{"formula": "spinel Cu2GeO4", "xc": "r²SCAN+U+rVV10", "rigidity modulus [GPa]": 64, "Young's modulus (Y) [GPa]": 166}